wurtzite AlN (space group P63mc), Sr on Al's site, charge 0, spin 1/2, about Cs symmetry, nucleus: Al with 4 N at 1.87 to 1.90 Å, 4.48 Å from the atom with the most spin, mean of 2 alike by r²SCAN on HSE06 geometries (remark: the isotropic part lacks core polarization) => isotropic ²⁷Al hyperfine coupling a 3.53 MHz, axial ²⁷Al hyperfine coupling b (A∥ = a + 2b) 1.75 MHz
corundum (Al2O3), substitutional molybdenum on the aluminum site, charge +1, spin 1, about C1 symmetry, nucleus: Al with 6 O at 1.82 to 2.01 Å, 2.87 Å from the atom with the most spin by PBEsol on HSE06 geometries (remark: the isotropic part lacks core polarization) => isotropic ²⁷Al hyperfine coupling a 8.16 MHz, axial ²⁷Al hyperfine coupling b (A∥ = a + 2b) 0.83 MHz